DFT (LDA) run on Cd7ZnS8 (space group P3m1), +0.8% biaxial strain in the (11-20) plane finished: conduction-band effective mass = 0.11 mₑ
PBE+U run on monoclinic VNb2TaO8 (space group P2/m), biaxial ε∥ = -1.5%, (100) plane finished: net magnetization = 0.18 μB/atom